{"compound": "monoclinic Cl11FrHg5", "space_group": "C2/m", "method": "r2SCAN+rVV10", "average Fr Bader charge [e]": 0.88, "average Hg Bader charge [e]": 0.90, "average Cl Bader charge [e]": -0.49}
{"compound": "cubic CaCu3O12Rh4", "space_group": "Im-3", "method": "r2SCAN meta-GGA", "Im ε_inter at ħω = 0.5 eV": 26, "Im ε_inter at ħω = 0.75 eV": 9.5, "Im ε_inter at ħω = 1 eV": 5.8, "Im ε_inter at ħω = 1.25 eV": 5.3, "Im ε_inter at ħω = 1.5 eV": 7.8, "Im ε_inter at ħω = 2 eV": 8.8}
{"compound": "CaBiSbO6", "space_group": "P-31c", "method": "r2SCAN meta-GGA", "Sb 5p PDOS per atom integrated over occupied states": 1.0, "centroid of the occupied Sb 5p PDOS (E_VBM = 0) [eV]": -3.92, "O 2p PDOS per atom integrated over occupied states": 5.0, "centroid of the occupied O 2p PDOS (E_VBM = 0) [eV]": -1.77}
{"compound": "orthorhombic Pd2PtTi2", "space_group": "Cmcm", "method": "r2SCAN meta-GGA", "worst-axis resistivity scaling figure of merit ρ0 × λ [×10⁻¹⁶ Ω m²]": 29.7}
{"compound": "rhombohedral Al3GePd4", "space_group": "R3", "method": "r2SCAN meta-GGA", "worst-axis resistivity scaling figure of merit ρ0 × λ [×10⁻¹⁶ Ω m²]": 19.2}
{"compound": "rhombohedral Br8GeK6", "space_group": "R-3", "method": "HSE06 hybrid DFT", "calculated lowest direct bandgap [eV]": 4.59, "calculated E_gap with SO coupling [eV]": 4.46}
{"compound": "RhPSe", "space_group": "Pca21", "method": "r2SCAN meta-GGA", "ratio of bulk to shear moduli (K/G)": 1.53, "vl [km/s]": 6.37, "transverse speed of sound [km/s]": 3.77, "mean sound velocity vm [km/s]": 4.17, "θ_Debye [K]": 488, "minimum lattice thermal conductivity κ_min [W/m·K]": 1.2}
{"compound": "Hf2Zr13", "space_group": "P-1", "method": "r2SCAN meta-GGA", "N(EF) with SOC [per eV per atom]": 0.84, "cohesive energy with SOC [eV per atom]": 5.62}
{"compound": "cubic O3Tb2", "method": "r2SCAN meta-GGA", "ratio of bulk to shear moduli (K/G)": 2.35, "vl [km/s]": 5.47, "transverse speed of sound [km/s]": 2.85, "mean sound velocity vm [km/s]": 3.19, "θ_Debye [K]": 384, "minimum lattice thermal conductivity κ_min [W/m·K]": 1.0}
{"compound": "monoclinic Ge2PtSr2", "space_group": "C2/m", "method": "r2SCAN meta-GGA", "average interband dielectric loss factor ε″ over the 800–2500 nm band": 17}
{"compound": "monoclinic BaBiPd2Sn", "space_group": "P21/m", "method": "r2SCAN+rVV10", "Im ε_inter at ħω = 3 eV": 7.9, "Im ε_inter at ħω = 5 eV": 7.2}
{"compound": "trigonal Ba2ClH2IO2", "space_group": "P3m1", "method": "r2SCAN shifted to the HSE06 gap", "ordinary index no at 589 nm (E ⊥ c)": 1.76, "n (E ∥ c, λ = 589 nm)": 1.79}
{"compound": "orthorhombic InMn2Sc6", "space_group": "Immm", "method": "r2SCAN meta-GGA", "avg. Bader vol. (Sc) [Å^3]": 15.6, "avg. Bader vol. (Mn) [Å^3]": 30.7, "avg. Bader vol. (In) [Å^3]": 41.8}
{"compound": "tetragonal C2Co2La3N3", "space_group": "I4/mmm", "method": "r2SCAN meta-GGA", "Im ε_inter at ħω = 0.5 eV": 8.9, "Im ε_inter at ħω = 0.75 eV": 8.5, "Im ε_inter at ħω = 1 eV": 8.7, "Im ε_inter at ħω = 1.25 eV": 8.7, "Im ε_inter at ħω = 1.5 eV": 6.1, "Im ε_inter at ħω = 2 eV": 11}
{"compound": "tetragonal HfPdRhZn", "space_group": "I-4m2", "method": "r2SCAN meta-GGA", "EFG tensor eigenvalue Vzz for Pd [×10²¹ V/m²]": 3.83, "asymmetry parameter of the electric field gradient at Pd": 0.00, "Pd quadrupolar coupling magnitude [MHz]": 61.2, "highest Pd NQR frequency [MHz]": 18.4, "EFG tensor eigenvalue Vzz for Zn [×10²¹ V/m²]": -1.70, "asymmetry parameter of the electric field gradient at Zn": 0.00}
{"compound": "tetragonal AgLaY2", "space_group": "P4mm", "method": "r2SCAN meta-GGA", "Ag 4d PDOS per atom integrated over occupied states": 9.7, "Ag 4d-band center vs. EF (occupied states) [eV]": -5.10}
{"compound": "TlCu(SeO4)(OH)", "space_group": "P21/m", "method": "r2SCAN meta-GGA", "ratio of bulk to shear moduli (K/G)": 2.17, "vl [km/s]": 2.99, "transverse speed of sound [km/s]": 1.60, "mean sound velocity vm [km/s]": 1.79, "θ_Debye [K]": 222, "minimum lattice thermal conductivity κ_min [W/m·K]": 0.60}
{"compound": "trigonal AlBr6KMg", "space_group": "P-31c", "method": "r2SCAN+rVV10 shifted to the HSE06 gap", "direct optical absorption onset E_onset at 1 μm⁻¹ [eV]": 5.12, "calculated offset of the absorption onset above the band gap [eV]": 0.07, "direct optical absorption onset E_onset at 10 μm⁻¹ [eV]": 5.44, "α_direct at λ = 589 nm [per μm]": 0.00, "ideal solar conversion efficiency of a 0.5 micron thick PV cell without phonon-assisted absorption [%]": 0.0}
{"compound": "cubic GaInMg", "space_group": "F-43m", "method": "r2SCAN meta-GGA", "E_f [eV per atom]": -0.14}
{"compound": "monoclinic C5H10Ag2N4S2", "space_group": "P2/c", "method": "r2SCAN+rVV10", "average Ag Bader charge [e]": 0.56, "average C Bader charge [e]": 0.35, "average N Bader charge [e]": -1.24, "average H Bader charge [e]": 0.18, "average S Bader charge [e]": 0.17}
{"compound": "monoclinic Al7Pt4Sc3", "space_group": "C2/m", "method": "r2SCAN meta-GGA", "absorption cross section per unit volume of a small sphere in water from 400 to 700 nm [μm²/μm³]": 19, "absorption cross section per unit volume of a small sphere in water from 700 to 1350 nm [μm²/μm³]": 4.7}
{"compound": "TaVB", "space_group": "Pnma", "method": "r2SCAN meta-GGA", "minimum V–B interatomic distance [Å]": 2.26, "minimum Ta–B interatomic distance [Å]": 2.42}
{"compound": "tetragonal HfSc3Zn4", "space_group": "P4/mmm", "method": "r2SCAN meta-GGA", "absorption cross section per unit volume of a small sphere in water from 400 to 700 nm [μm²/μm³]": 16, "absorption cross section per unit volume of a small sphere in water from 700 to 1350 nm [μm²/μm³]": 5.1}
{"compound": "monoclinic Mn2NiO6", "space_group": "C2/m", "method": "r2SCAN+U+rVV10", "atomic volume [Å³/atom]": 10.2}